Formula  Space group  System  Method  Result
Cu2SiS3  Cmc21  +2.25% biaxial strain in the (010) plane, other dimensions held  PBEsol  lowest optical phonon at the zone centre (negative if imaginary) 70.00 cm⁻¹
Cs2GeF2Cl4  I4/mmm  +2% biaxial strain in the (001) plane  HSE06  calculated band gap 4.69 eV